r2SCAN run on Ni3 W1 (Pmmn) finished: formation energy = -0.07 eV atom⁻¹
HSE06 run on Au1 Pd4 (I4/mmm) finished: formation energy = -0.04 eV atom⁻¹